First-principles data

With r2SCAN, we obtain for Ca<sub>5</sub>N<sub>6</sub>Si<sub>2</sub> (C2/c) (at 300 kelvin) a cubic forces at classical thermal displacements percent of harmonic of 14, a four phonon percent of heat carrying phonons scattering of 20 and a tunnelling percent of conductivity of 27.
Calculations on YVOSe2 (C2/m) (at 300 K) with r2SCAN yield a cubic forces at classical thermal displacements percent of harmonic of 17, a four phonon percent of heat carrying phonons scattering of 8 and a tunnelling percent of conductivity of 6.
With r2SCAN+U, we obtain for CaMo2O4 (Fd-3m) (at 300 K) a cubic forces at classical thermal displacements percent of harmonic of 18, a four phonon percent of heat carrying phonons scattering of 13 and a tunnelling percent of conductivity of 4.
With r2SCAN, we obtain for CaCu3Ga2Sb2O12 (Pn-3) (at 600 K) a cubic forces at classical thermal displacements percent of harmonic of 20, a four phonon percent of heat carrying phonons scattering of 9 and a tunnelling percent of conductivity of 22.
Calculations on BaMn<sub>2</sub>As<sub>2</sub> (barium manganese arsenide) (I4/mmm) (at 600 kelvin) with r2SCAN yield a cubic forces at classical thermal displacements percent of harmonic of 29, a four phonon percent of heat carrying phonons scattering of 23 and a tunnelling percent of conductivity of 5.
Calculations on Ca<sub>2</sub>N<sub>5</sub>TaW (Cmc2<sub>1</sub>) (at 600 kelvin) with r2SCAN yield a cubic forces at classical thermal displacements percent of harmonic of 21, a four phonon percent of heat carrying phonons scattering of 11 and a tunnelling percent of conductivity of 24.
Calculations on BeTe (beryllium telluride) (R-3m) (at 600 kelvin) with r2SCAN+rVV10 yield a cubic forces at classical thermal displacements percent of harmonic of 26, a four phonon percent of heat carrying phonons scattering of 17 and a tunnelling percent of conductivity of 1.
Calculations on AgCsTe<sub>3</sub>U (Cmcm) (at 300 kelvin) with r2SCAN+rVV10 yield a cubic forces at classical thermal displacements percent of harmonic of 24, a four phonon percent of heat carrying phonons scattering of 8 and a tunnelling percent of conductivity of 7.
Calculations on zuktamrurite (iron diphosphide) (at 600 kelvin) with r2SCAN yield a cubic forces at classical thermal displacements percent of harmonic of 16, a four phonon percent of heat carrying phonons scattering of 12 and a tunnelling percent of conductivity of 1.
Calculations on Na<sub>2</sub>S<sub>5</sub> (sodium pentasulfide) (Pnma) (at 300 kelvin) with r2SCAN yield a cubic forces at classical thermal displacements percent of harmonic of 24, a four phonon percent of heat carrying phonons scattering of 13 and a tunnelling percent of conductivity of 27.
Calculations on Ge<sub>4</sub>SSe<sub>3</sub> (P-1) (at 300 kelvin) with r2SCAN+rVV10 yield a cubic forces at classical thermal displacements percent of harmonic of 19, a four phonon percent of heat carrying phonons scattering of 9 and a tunnelling percent of conductivity of 3.
Calculations on Ga<sub>4</sub>O<sub>8</sub>Sn (C2/m) (at 600 kelvin) with r2SCAN yield a cubic forces at classical thermal displacements percent of harmonic of 20, a four phonon percent of heat carrying phonons scattering of 10 and a tunnelling percent of conductivity of 9.